Calculated properties

compound  space group  functional  result
Sc2V4Al3C3  C2/c  r2SCAN  magnetization 0.053 T; spin polarisation at the Fermi level 14 %
C11H13N5O4  P21  r²SCAN with spin–orbit coupling  band gap Eg including spin-orbit coupling (r2SCAN) 3.77 eV
Pb3GeBr6Cl2  C2/m  r²SCAN+rVV10 shifted to the HSE06 gap  index of refraction at 43° to the a-axis for a wavelength of 589 nm 2.30; RI at 589 nm (41° from the c axis) 2.38; RI at 589 nm (along b) 2.41
barium palladium oxide Ba₆Pd₂O  C2/c, no. 15  r2SCAN  formation enthalpy -0.9 eV/atom
lanthanum copper tin nitride LaCu₂SnN  Cmcm, no. 63  r2SCAN  computed energy gap including spin-orbit interaction 0.00 eV
hafnium platinum germanide Hf₂PtGe₂  C2/m, no. 12  r2SCAN  number of electrons in occupied 5d states per Hf atom 3.1; centre of gravity of the occupied Hf 5d states with respect to the Fermi energy -2.83 eV; number of electrons in occupied 5d states per Pt atom 8.9; centre of gravity of the occupied Pt 5d states with respect to the Fermi energy -4.73 eV; number of electrons in occupied 4s states per Ge atom 1.3; centre of gravity of the occupied Ge 4s states with respect to the Fermi energy -9.93 eV
TcC₅O₅Br  Pnma, no. 62  r²SCAN+rVV10  formation enthalpy -0.8 eV/atom
SrPdGa intermetallic  P2₁/c, no. 14  r2SCAN  ωp 2.17 eV; RMS Fermi velocity 3.43 ×10⁵ m/s; electrical resistivity times electron MFP 39.5 ×10⁻¹⁶ Ω m²; smallest principal plasma frequency 1.97 eV; max. plasma freq. 2.35 eV; figure of merit ρλ along the optimal transport axis 37.9 ×10⁻¹⁶ Ω m²
actinium copper ruthenium oxide Ac₃Cu₂RuO₉  C2/m, no. 12  HSE06  computed minimum vertical gap between the valence and conduction bands 0.51 eV
lanthanum copper tin germanide La₂Cu₂SnGe  P6̄m2, no. 187  r2SCAN  formation enthalpy -0.7 eV/atom
Mg₂RhAu intermetallic  Fm3̄m, no. 225  r2SCAN  formation enthalpy -0.6 eV/atom
La₂ScTe₂S₂  I4/mmm, no. 139  r²SCAN+rVV10  mean La Bader volume 23.2 Å3; mean Sc Bader volume 9.8 Å3; mean Te Bader volume 42.6 Å3; mean S Bader volume 24.3 Å3